{"compound": "Rb2Au6P2IBr", "space_group": "P3m1", "system": "2 + 2 superlattice", "method": "DFT-PBEsol", "energy of formation [eV per atom]": -0.3}
{"compound": "Y6AlGaC2", "space_group": "R-3m", "system": "2 + 2 superlattice", "method": "DFT-r2SCAN", "energy of formation [eV per atom]": -0.6}
{"compound": "HfSeTe", "system": "freestanding sheet", "method": "PBE+D3(BJ)", "energy of formation [eV per atom]": -1.0}
{"compound": "hexagonal Zr4C2SeS", "space_group": "No. 187", "system": "1/1 SL", "method": "DFT (LDA)", "energy of formation [eV per atom]": -1.5}
{"compound": "MoWN2", "space_group": "P3m1", "system": "4 + 4 superlattice", "method": "DFT-PBEsol", "energy of formation [eV per atom]": -0.5}
{"compound": "monoclinic ZrTi2PdSi4", "space_group": "No. 6", "method": "DFT-PBEsol", "energy of formation [eV per atom]": -0.7}
{"compound": "rhombohedral Sc2PBi", "space_group": "No. 166", "method": "PET-OMat-S (machine-learned potential)", "energy of formation [eV per atom]": -1.1}
{"compound": "hexagonal BaPtAs", "space_group": "No. 194", "method": "DFT-PBE", "remark": "doubtful: it includes the strain energy of another functional's geometry", "energy of formation [eV per atom]": -0.9}
{"compound": "Ru4Ir2CoNi", "space_group": "Pmmn", "system": "2 + 2 superlattice", "method": "MACE-MPA-0 (machine-learned potential)", "energy of formation [eV per atom]": 0.1}
{"compound": "orthorhombic ZrTaGe2", "space_group": "No. 47", "method": "PET-MAD-S 1.6 (machine-learned potential)", "energy of formation [eV per atom]": -0.3}
{"compound": "orthorhombic Cs2SnGeI4Br2", "space_group": "No. 47", "system": "2/2 SL", "method": "PET-OMat-S (machine-learned potential)", "energy of formation [eV per atom]": -1.1}
{"compound": "Al3Ga3P4As2", "space_group": "Cm", "system": "1 + 1 superlattice", "method": "PBEsol+D3", "energy of formation [eV per atom]": -0.4}